compound & theory & remark & result \\
\hline
GaSb–In₀.₁₂₅Ga₀.₈₇₅P₀.₁₂₅Sb₀.₈₇₅ heterointerface on a (001) AlAs₀.₁₂₅Sb₀.₈₇₅ substrate & HSE06+SOC & - & electron barrier from the first layer into the second -0.148 eV; hole barrier from the first layer into the second 0.027 eV; theoretical first layer's gap 0.598 eV; theoretical second layer's gap 0.477 eV \\
cubic TiRu(100)/zircon-type HfSiO₄(110) stack & r²SCAN+rVV10 with HSE06 band edges & this method failed a lab check: a barrier's change between two metals on one substrate & electron barrier 1.94 eV; hole barrier 5.35 eV \\